Simulation summary

With PBEsol on r²SCAN+rVV10 geometries, we obtain for an M-phase (P21/c) ZrO2 (-111) film with 6 layers of metal ions and vacuum on both sides (with 2 H2O taken up on each face, doped with 1 Ti for Zr per 44 Å² cell, dopants in the outermost cation layer) (remark: the same calculation in r2SCAN+rVV10 missed its lab check) a segregation energy, E(Ti at this site) − E(Ti at film center) of -0.133 eV per Ti.